gas-phase abstraction from ZrF4 by SiCl3 to form ZrF3 and SiCl3F / ωB97X-D3(BJ) / Hirshfeld charge on the Zr in the first product: 0.85 e / Si-F distance (new bond in the second product): 1.58 Å / Si-F Mayer bond order (new bond in the second product): 1.18 / Hirshfeld charge on the Si in the second product: 0.42 e
aqueous Si-Si bond oxidation reaction SiH(SiH3)2-SiH3 + H2O2 (cluster model of silicon), 4 additional explicit water molecules, 1 M etchant, stepwise oxidation / r²SCAN-D4/SMD//B3LYP-D4 (remark: this method missed its lab check) / Gibbs energy of the reactant complex relative to the separated reactants (25 °C): 31.1 kJ/mol / Gibbs energy of the intermediate relative to the separated reactants (with the bond whole, 25 °C): 86.8 kJ/mol / Gibbs energy of the second transition state relative to the separated reactants (Si-O forms, Si-Si breaks, O-O breaks and 2 H transfers, 25 °C): 86.8 kJ/mol / Gibbs energy of the product complex relative to the separated reactants (25 °C): -438.2 kJ/mol
zinc-blende SiGe (F-43m), Ir on Si's site, an ordered alloy, charge 0, spin 1/2, about C3v symmetry, nucleus: Ge with 4 Si at 2.40 to 2.41 Å, 6.13 Å from the atom with the most spin, mean of 3 alike / DD-PBE0 on HSE06 geometries / net spin on the atom (in its Voronoi cell): 0.017 electrons
thermal ALD of Cu on Cu(111) from [Cu(Me-amd)]2, then Al(CH3)3, doses: 10 Pa for 2 s then 100 Pa for 10 s, with 5 s purges, Me-amd: N,N'-dimethylacetamidinate / a mean-field microkinetic model on optB88-vdW//rev-vdW-DF2 (worse than guessing on published processes) (remark: this model missed its lab check; the precursor already loosens a ligand as it lands; the model has no sink for the precursor's carbon, so any that stays limits growth; self-limited growth) / net Cu growth per cycle (100 °C): 1.8 atoms/nm²
diamond cubic Si (Fd-3m, no. 227), pair made of a boron substitutional and a gallium substitutional (B_Si–Ga_Si), net magnetization 1 μB (q = -1), 0 μB (q = -2) / DD-r²SCAN (remark: the pair isn't bound at some charges; the carrier changes its orbital on the way; from an extrapolated curve; such barriers missed their lab check, and real ones can be far lower) / classical capture barrier from the configuration-coordinate curves (electron capture at charge -1): 0.21 eV / Marcus capture barrier (electron capture at charge -1): 0.48 eV / Marcus capture barrier (hole capture at charge -2): 0.12 eV
Ge(110), with one H on each top Ge atom, recoil ejection of H from the surface, kick along the outward normal to the H atom, which has 1 H-Ge bond to the surface and is outermost, 1.36 nm² cell at 0 K / r²SCAN molecular dynamics (remark: this method missed its lab check on differences between elements' cohesive energies; from the kinematics of one elastic head-on hit from behind, so not a sputtering threshold) / minimum He ion energy to give the threshold recoil: 5.11 eV / minimum Ne ion energy to give the threshold recoil: 18.1 eV / minimum Ar ion energy to give the threshold recoil: 34.2 eV / minimum Kr ion energy to give the threshold recoil: 70.0 eV / minimum Xe ion energy to give the threshold recoil: 109 eV / minimum electron energy to give the threshold recoil: 1.51 keV
zinc-blende GaAs (F-43m), Co on Ga's site, charge -1, spin 3/2, about Td symmetry, nucleus: Ga with 4 As at 2.45 to 2.46 Å, 6.94 Å from the atom with the most spin, mean of 12 alike / PBEsol on HSE06 geometries (remark: the isotropic part lacks core polarization) / isotropic ⁶⁹Ga hyperfine coupling a: -1.00 MHz / axial ⁶⁹Ga hyperfine coupling b (A∥ = a + 2b): 0.05 MHz
β-Si3N4(0001) functionalized with NH2 at 6.0/nm² and NH at 6.0/nm², band of the skeletal bend at CH bonded to two C and Ru (mixed with the antisymmetric Ru-C stretch of CH bonded to two C and Ru; the lower in wavenumber of 2 such; 2 modes per cell) at the reacting site after the step N-H* + RuCp2 → N-Ru(C5H5)* + CpH, cell covering 1.5 square nanometres / r²SCAN+rVV10 (remark: not checked against measurements; the product may have lower forms) / infrared intensity (per cell, field normal to the surface): 0.9 km/mol
amorphous SiO2 slab bearing 4.1 OH per square nanometer of surface, band of the torsion of OH bonded to Si (one mode per cell) at the reacting site before the step O-H* + SiMe3(NEt2) → O-SiMe2(NEt2)* + CH4, cell covering 1.5 square nanometres / DFT (PBEsol) (remark: such values missed their lab check in r2SCAN+rVV10; one small patch, and a learned potential made the glass; less sure, as it couples to atoms that were held) / harmonic wavenumber: 566 cm-1
Nb2O5 in non-crystalline form, one H2O molecule, bottleneck geometry for a single cell: centre to nearest atom of the empty glass 1.68 Å, shortest guest–glass separation H···O 1.69 Å / rev-vdW-DF2 on r²SCAN+rVV10 geometries (remark: not checked against measurements; a learned potential made the glass; bonds of the glass change; for the intact gas, which may also react with the glass; what the saddle joins is unconfirmed; the barrier is only a lower bound for its path; one of the path's saddles is unconfirmed, so the barrier may be too low; a lower path may be missing; counted from a lower form of the glass) / barrier to diffusion (highest point of the easiest path through the glass, relative to the lowest site): 1.74 eV
amorphous InGaZnO4 with 6.9 OH per nm², surface O atom (bonded to H, and to Zr of the adsorbate; accepting an H bond from O, donating an H bond to O; 1.5 Å below the adsorbate-free surface's top heavy atom) beside the adsorbed product of the step O-H* + O-Zr(NMe2)3* → (O)2Zr(NMe2)2* + HNMe2 (earlier: Zr(NMe2)4 binds at O-H and loses NMe2 as HNMe2), coverage 0.86 per nm² / r²SCAN ΔSCF on r²SCAN+rVV10 geometries (remark: its lab check passed, but had no case like this; one small patch, and a learned potential made the glass; the surface is metastable, as it has a lower form; the product may have lower forms) / core-level O 1s binding energy (from the vacuum level of the adsorbate-free surface, calibrated to one measured line): 535.15 eV / core-level O 1s binding-energy shift (relative to the substrate's own line): 0.60 eV / initial-state part of the O 1s shift (relative to the substrate's own line): -0.29 eV / final-state (screening) part of the O 1s shift (relative to the substrate's own line): 0.89 eV
baddeleyite-type HfO2, pair made of lanthanum incorporated on the hafnium sublattice and zirconium incorporated on the hafnium sublattice (La_Hf–Zr_Hf), charge +2, spin 3/2, about C1 symmetry, nucleus: O with 1 Zr at 2.10 Å, 2 Hf at 2.10 to 2.24 Å and 1 O at 2.31 Å, 8.02 Å from the atom with the most spin / DD-PBE0 on HSE06 geometries / isotropic ¹⁷O hyperfine coupling a: -16.8 MHz / axial ¹⁷O hyperfine coupling b (A∥ = a + 2b): -22.6 MHz / quadrupole coupling eQVzz/h of ¹⁷O: -6.95 MHz / net spin on the atom (in its Voronoi cell): 0.425 electrons
gaseous Mo(vtms)(CO)5, name: pentacarbonyl(vinyltrimethylsilane)molybdenum / ωB97X-D3(BJ) / zero-point energy: 5.418 eV
clean Ta(110) surface, surface Ta atom (bonded to 10 Ta, and to O of the adsorbate; level with the adsorbate-free surface's top heavy atom; one of 2 alike) beside reacted iPrOH (split into C3H7O (on Ta) and H (on Ta)), coverage 0.81 × 10¹⁴ cm⁻² / r²SCAN on r²SCAN+rVV10 geometries (remark: other products may be lower) / Bader charge of Ta (ground state): 0.17 e / Bader charge of Ta (with the core hole, counting its charge): -0.52 e / range of the initial-state Ta 4f7/2 shifts over the like atoms (highest less lowest): 0.17 eV
interstitial H near the interface of Al2O3 on Ge(001), 0.9 Å into the amorphous Al2O3 from interface 1, the upper (001) face of Ge against Al2O3, bonded to 1 O at charge +1, bonded to 1 O at charge -1 / HSE06 hybrid DFT (remark: one site in one model; the H stays a proton, with its electrons on the stack's own atoms; this method missed its lab check) / isotropic Ge-73 hyperfine coupling of the atom with the most spin (charge state 0): -325.7 MHz
N_O in amorphous In-Ga-Zn-O (In:Ga:Zn = 2:2:1), site: O, original coordination: 2 Ga (1.85, 1.86 Å) + 1 In (2.25 Å), Fermi level: CBM, reference states: ½N2 and ½O2 / HSE06 (relaxed in HSE06) (remark: a learned potential made the glass; not checked against measurements, and a related check on crystals missed; one site in one model; includes a lasting rearrangement of the glass) / formation energy (charge -1): 4.05 eV